First-principles data

When the etch step *Al + *NH2 + HCl(g) + H2O(g) → *Al-Cl + H2O(g) + NH3(g) (HCl turning NH2 into NH3, with H2O as the proton's relay) on AlN(0001) (0.75 ML NH₂ + 0.25 ML NH₃, occupying all Al top sites) (1.00 nm² slab cell) is calculated with r²SCAN+rVV10 (remark: the polar slab has an unscreened field), the Al-Cl distance of the newly formed bond in the product is 2.24 Å.